DFT results

crystal; symmetry; system; functional; remark; result
hexagonal barium fluoride; -; at 12 GPa; WC; -; "hole effective mass (harmonic mean over directions) 1.990 mₑ; median ħω of optical transitions 12.91 eV"
HfBe2; P6/mmm, #191; -; MS0; -; average volume per atom 12.9 Å3/atom
IrLi2CuH6; P-3m1, #164; on the lattice of NaLi2IrH6; HSE06 hybrid DFT; -; computed energy gap 3.28 eV
Hf3SnS5Te3; P3m1; -; PET-OMat-S (machine-learned potential); doubtful: it includes the strain energy of another functional's geometry; E_form -1.02 eV atom⁻¹
Pt7Co2; P-31m, #162; on the lattice of Rh2Pt7; DFT (PBEsol); -; net magnetization 0.69 μ_B/atom
FePdSrAs2; F222, #22; +0.8% uniaxial strain along [001]; r2SCAN meta-GGA; -; computed energy gap 0.00 eV
C10H15N3S8; P1, #1; -; HSE06+D3; -; average volume per atom 13.0 Å3/atom
calcium orthogermanate; I4/mmm, #139; at 16 GPa; r2SCAN meta-GGA; -; "Hill shear modulus 117.5 GPa; Hill Young's modulus EH 300.1 GPa; elastic stiffness coefficient c11 392.6 GPa; elastic stiffness coefficient c12 113.9 GPa; elastic stiffness coefficient c13 148.8 GPa"
CrSb2O6; P42/mnm; -; PET-OMat-S (machine-learned potential); -; "elastic stiffness coefficient c44 87.20 GPa; Poisson's ratio νH in the Hill approximation 0.314; longitudinal wave speed cL in a polycrystal 6.518 km/s; S-wave velocity of the polycrystalline material 3.394 km/s; elastic-constant Debye temperature TD 492.3 K"
NpCs2Br6; Fm-3m, #225; -; MACE-MPA-0 (machine-learned potential); not the ground state; average volume per atom 41.4 Å3/atom
Pb2BaTe2Se; Immm, #71; -; AK13; doubtful; average electron effective mass 0.22 mₑ
InKS2; Pna21, #33; -1% biaxial strain in the (100) plane; r2SCAN meta-GGA; -; "strain energy 1.358 meV per atom; average of the two in-plane principal stresses (tension taken as positive) -0.717 GPa"